Computed values

| Formula | Case | Theory | Remark | Energy of the equally strained crystal that it was cut from relative to the bulk monoclinic (P21/c) phase without strain [meV per cation] |
|---|---|---|---|---|
| freestanding HfO2 membrane with (110) faces and 6 cation layers, derived from the tetragonal P42/nmc polymorph | planes indexed in a 3.6 × 3.6 × 5.2 Å lattice, strained by +1.5% along both in-plane axes, bare surfaces, constrained to retain its symmetry | r2SCAN on r2SCAN+rVV10 geometries | not checked against measurements | 159.3 |
| free-standing (101) slab of polar orthorhombic (Pca21) ZrO2 with 8 cation layers | c as the polar axis, biaxial strain of +1.5%, no adsorbates | r2SCAN+rVV10 | not checked against measurements | 51.6 |